Simulation summary

1. FeCrN2 (space group P3m1), S on the N site (next to 1 Cr and 3 Fe), 25% S substitution: PBE unit-cell edge length a 3.211 Å, c lattice constant 4.930 Å, ⟨d⟩ from the doped site to its 4 NNs 2.216 Å, volumetric strain based on volume per atom 9.427 %